formula; symmetry; system; method; calculated E_gap [eV]
In2GeTe; I-42d; -0.8% biaxial strain in the (001) plane; HSE06; 0.43